Computed values

[PBE+U] Ag2MnInF7 (Imma): magnetic moment = 0.00 Bohr magnetons per atom
[r2SCAN meta-GGA] barium chromium niobium oxide BaCr2Nb2O9 (Cmc21, orthorhombic): magnetic moment = 0.43 Bohr magnetons per atom
[DFT-LDA] intermetallic CoNiAl (Cm, monoclinic), +1% isotropic strain within the (001) plane: magnetic moment = 0.14 Bohr magnetons per atom
[DFT (PBE)] intermetallic NiCoAl2 (P4/mmm, tetragonal), same cell size and shape as RuCoAl2: magnetic moment = 0.15 Bohr magnetons per atom
[AM05] intermetallic FePtPdNi (Cmmm, orthorhombic): magnetic moment = 1.07 Bohr magnetons per atom
[DFT (PBEsol)] intermetallic Ni4FeRu3 (R-3m, rhombohedral), pressure: 5 GPa: magnetic moment = 0.54 Bohr magnetons per atom
[DFT (PBE)] intermetallic KMgNdHg (F-43m, cubic) (remark: doubtful: the cells may be in different spin or electronic states, so their differences needn't come from the stated change): magnetic moment = 1.02 Bohr magnetons per atom
[DFT (PBEsol)] intermetallic PdNi6Al (P4/mmm, tetragonal), -0.8% isotropic strain within the (001) plane: magnetic moment = 0.29 Bohr magnetons per atom
[DFT (PBEsol)] CaMn2SbBi (P3m1), -1.6% uniaxial strain along [11-20]: magnetic moment = 0.00 Bohr magnetons per atom
[DFT (PBEsol)] spinel FeCr2S4 (Fd-3m), at 2.5 GPa: magnetic moment = 0.29 Bohr magnetons per atom [expt.: FeCr2S4 (spinel, Fd-3m) at ambient pressure: saturation moment per atom 0.227 μB]
[r2SCAN meta-GGA] Ca3CrNiO6 (C2/c): magnetic moment = 0.36 Bohr magnetons per atom
[DFT (PBE)] mercury manganese sulfide HgMnS2 (P3m1, trigonal): magnetic moment = 1.25 Bohr magnetons per atom
[PBE+U] Li6Ti2CrF18 (P-3m1): magnetic moment = 0.07 Bohr magnetons per atom
[DFT-LDA] Pd5CoSn2 (Pmm2), at 2.5 GPa: magnetic moment = 0.19 Bohr magnetons per atom
[WC] chromium hafnium zirconium nitride Cr2HfZrN4 (Cmmm, orthorhombic), -4.5% isotropic strain within the (001) plane: magnetic moment = 0.67 Bohr magnetons per atom
[DFT (PBEsol)] cobalt germanide CoGe (R-3m, rhombohedral): magnetic moment = 0.08 Bohr magnetons per atom
[DFT (PBE)] manganese selenide MnSe (Fm-3m, cubic) (remark: not the ground state): magnetic moment = 2.34 Bohr magnetons per atom
[DFT (PBE)] Cu2As2O7 (C2, monoclinic), +2% isotropic strain within the (100) plane (remark: not the ground state): magnetic moment = 0.16 Bohr magnetons per atom
[DFT (PBEsol)] intermetallic Co6Pd (C2/m, monoclinic), -1% isotropic strain within the (100) plane: magnetic moment = 1.46 Bohr magnetons per atom
[DFT (PBE)] FeNiSi2O6 (R-3), +2% biaxial strain in the (0001) plane: magnetic moment = 0.60 Bohr magnetons per atom
[vdW-DF-cx] strontium rhodium oxide Sr2RhO4 (I4/mmm, tetragonal): magnetic moment = 0.07 Bohr magnetons per atom
[DFT-LDA] V2ZrSSe5 (P3m1, trigonal): magnetic moment = 0.16 Bohr magnetons per atom
[WC] hafnium zirconium vanadium oxide Hf2ZrVO8 (Pmm2, orthorhombic): magnetic moment = 0.08 Bohr magnetons per atom
[DFT (PBE)] Mn2NCl (P3m1, trigonal), +2.4% (0001) biaxial strain, out-of-plane dimension fixed: magnetic moment = 0.92 Bohr magnetons per atom
[DFT (PBEsol)] calcium manganese antimonide CaMnSb2 (I4/mmm, tetragonal), pressure: 8 GPa: magnetic moment = 0.00 Bohr magnetons per atom
[DFT (PBEsol)] iron cobalt nickel silicide Fe2Co6NiSi3 (I4/mmm, tetragonal): magnetic moment = 1.00 Bohr magnetons per atom
[TPSS] TiNbCo4 (F-43m): magnetic moment = 0.21 Bohr magnetons per atom
[DFT (PBE)] iron cobalt fluoride FeCoF4 (Cmmm, orthorhombic), [010] axis strained uniaxially by -1.6%: magnetic moment = 0.21 Bohr magnetons per atom
[PBE+D3(BJ)] VPtTe4 (P2/m), +1.5% uniaxial strain along [001]: magnetic moment = 0.27 Bohr magnetons per atom
[r2SCAN+rVV10] TiCrCN (Pmmm, orthorhombic): magnetic moment = 0.00 Bohr magnetons per atom
[DFT (PBEsol)] Pb2FeNbO6 (Pmm2), spins alternating (001) planes: magnetic moment = 0.00 Bohr magnetons per atom
[HSE06 hybrid DFT] BeCo (Pm-3m): magnetic moment = 0.01 Bohr magnetons per atom